crystal & symmetry & system & functional & remark & result \\
\hline
amorphous In-Ga-O with In:Ga = 2:1 & - & In atom (bonded to 7 O; 2.68 Å from the defect) at interstitial H (charge -1; as a hydroxyl; nearest metals In at 2.4 Å, In at 2.6 Å, In at 2.7 Å, In at 2.8 Å and Ga at 3.1 Å) & r²SCAN & such values missed their lab check, which had only other elements; a learned potential made the glass; metals trap two of the electrons, and in HSE06 such forms are almost never as stable as charge +1; the sign means little, as η is near 1 & ¹¹⁵In quadrupolar coupling constant C_Q -287 MHz; quadrupole asymmetry parameter η 0.95 \\
bare W(110) & - & surface W atom (bonded to H and 10 W, and to C of the adsorbate; level with the adsorbate-free surface's top heavy atom; one of 4 alike) beside reacted HfCp2Me2 (split into C10H10Hf (on W) and 2 × CH3 (on W)), coverage 0.88 per nm² & r²SCAN+rVV10 & other products may be lower & d_W-H 2.00 Å; minimum bond distance r$_{min}$(W–W) 2.69 Å; maximum bond distance r$_{max}$(W–W) 3.18 Å; W–C bond length to the adsorbate 2.40 Å \\
reaction Al(CH3CH(CH2)CH3)2(CH2CHCH2)* → Al(CH3CH(CH2)CH3)2* + CH2CHCH2* on Al/Ni-terminated NiAl(110) & - & - & harmonic transition-state theory on RPBE//rev-vdW-DF2 & the reactant is unbound in this method, so this means little & base-10 logarithm of the forward reaction rate constant in s⁻¹ at 200 °C 10.9; base-10 logarithm of the forward reaction rate constant in s⁻¹ at 300 °C 11.2; base-10 logarithm of the forward reaction rate constant in s⁻¹ at 400 °C 11.4 \\
zinc-blende Si$_{0.5}$Ge$_{0.5}$ & F-43m, #216 & vanadium interstitial, atomically ordered alloy, global-minimum geometry for each charge state q & HSE06 & the spin is unsure; not checked against measurements & relaxation volume in charge state 0 3.6 Å3; slope of the defect formation energy versus biaxial strain in the (001) plane (tensile positive) for charge state 0 -25 meV/%; strain sensitivity of the defect formation energy under [110] uniaxial tensile stress, signed minimum over orientations (q = 0) -19 meV/%; strain derivative of the defect formation energy for uniaxial stress along [110] (tensile strain positive), charge state 0, maximum over defect orientations -5 meV/% \\
polar orthorhombic (Pca21) Hf0.5Zr0.5O2 with Co on 6.25% of the cation sites and compensating vacancies on 3.12% of the O sites & - & stress-free, one quasi-random Hf15Zr15Co2O62 cell, single domain, axis 1 the long one and 3 along the polarization as counted from fluorite & r²SCAN+rVV10 & not checked against measurements & elastic stiffness coefficient c44 (Voigt notation) 74 GPa; elastic stiffness coefficient c55 (Voigt notation) 77 GPa; elastic stiffness coefficient c66 (Voigt notation) 104 GPa \\
Ga-doped wurtzite Al$_{0.75}$Sc$_{0.25}$N with Ga on 16.7% of cation sites & - & (0001) film, -2% biaxial strain, one Al$_{28}$Sc$_{12}$Ga$_8$N$_{48}$ SQS & r²SCAN & not checked against measurements & lattice constant a 3.167 Å; c-axis lattice constant 5.156 Å \\
gaseous IrMeCl & - & name: chloro(methyl)iridium & ωB97M-V//ωB97X-D3(BJ) & a ground state's spin is unsure & spin multiplicity of the lowest electronic state 2 \\
gas-phase formation of SiHCl$_2$OCH$_3$ and H$_2$ from SiH$_2$Cl$_2$ and CH$_3$OH by protonolysis & - & - & CCSD(T)//ωB97X-D3(BJ) & - & reaction enthalpy ΔH$_r$ (298 K) -109.6 kJ/mol \\
gaseous SeO2(OH) & - & name: hydroxodioxoselenium & PBE0-D3(BJ)//ωB97X-D3(BJ) & not checked against measurements & vertical ionization potential 11.16 eV; first adiabatic ionization energy 10.44 eV; vertical electron affinity EA_v 3.24 eV; adiabatic electron affinity E$_{ea}$ 3.73 eV; E(neutral) − E(anion) at the anion's equilibrium geometry 4.01 eV \\
β-Si3N4(0001) with 6.0 NH2 and 6.0 NH per nm² & - & band of the rock of NH2 bonded to two Si (one mode per cell) at the reacting site after the step N-H* + MoCl5 → N-MoCl4* + HCl, 1.5 nm² cell & r²SCAN+rVV10 & not checked against measurements; the product may have lower forms; less sure, as it couples to atoms that were held & integrated IR absorption intensity per cell, polarised along the surface normal 3.0 km/mol \\
the gas-phase dissociative ionization e⁻ + TiCpH → TiCp + H⁺ + 2 e⁻ & - & - & CCSD(T)//ωB97X-D3(BJ) & not checked against measurements; a ground state's spin is unsure & thermodynamic threshold (T = 0 K) 16.80 eV \\
appearance of H⁺ from gaseous CH$_3$CF$_2$CH$_3$ under electron impact (co-products: CH$_3$CF$_2$CH$_2$ + 2 e⁻) & - & parent molecule: 2,2-difluoropropane & B2GP-PLYP-D3(BJ)//ωB97X-D3(BJ) & this method's mean absolute error is over its lab check's limit & thermodynamic threshold (T = 0 K) 17.93 eV \\
Na + Zn system (two neutral atoms in free space) & - & most stable electronic state found, E = 0 for the dissociated atoms & scalar-relativistic CCSD(T) & not checked against measurements & interatomic potential at 0.15 Å 11040.9 eV; interatomic potential at 0.2 Å 6323.7 eV; interatomic potential at 0.25 Å 4042.6 eV; interatomic potential at 0.3 Å 2656.4 eV; interatomic potential at 0.35 Å 1789.8 eV; interatomic potential at 0.4 Å 1246.5 eV \\
a-In–Ga–Zn–O with cation ratio In:Ga:Zn = 3:1:2 & - & O atom (bonded to 2 In and 1 Ga; 2.59 Å from the defect) at an O vacancy holding one H (charge +1; as H on metal; the missing O was bonded to 2 In, 1 Ga and 1 Zn; nearest metals In at 2.0 Å, In at 2.2 Å, Ga at 2.3 Å, Zn at 2.9 Å and Ga at 3.3 Å) & r²SCAN & such values missed their lab check; a learned potential made the glass & ¹⁷O quadrupole coupling C_Q (eQV_zz/h) 5.48 MHz; quadrupole asymmetry parameter η 0.43 \\
gaseous MoMe2 & - & name: dimethylmolybdenum & PBE0-D3(BJ)//ωB97X-D3(BJ) & not checked against measurements; a ground state's spin is unsure & adiabatic electron affinity E$_{ea}$ 0.47 eV; E(neutral) − E(anion) at the anion's equilibrium geometry 2.04 eV \\
a-In–Ga–Zn–O with cation ratio In:Ga:Zn = 5:1:6 & - & In atom (neighbours O at 1.98, 2.10, 2.10, 2.28 and 2.56 Å; nearest metal Ga at 3.08 Å; 2.72 Å from the defect) at an O vacancy holding one H (charge 0; as H on metal; the missing O was bonded to 3 In and 1 Ga; nearest metals In at 2.2 Å, Ga at 2.5 Å, In at 2.7 Å, In at 2.9 Å and Zn at 3.4 Å) & HSE06 on r²SCAN geometries & not checked against measurements; a learned potential made the glass; it may ionize in a larger cell; this method's Ga and In couplings were 30 to 70% too small in two measured radicals; the isotropic part lacks core polarization; this form is never the stable one in HSE06 & isotropic part of the ¹¹⁵In hyperfine tensor 80.5 MHz; ¹¹⁵In hyperfine interaction along the principal axis of weakest coupling 78.8 MHz; ¹¹⁵In A-tensor principal value (middle by absolute value) 79.5 MHz; ¹¹⁵In hyperfine interaction along the principal axis of strongest coupling 83.1 MHz \\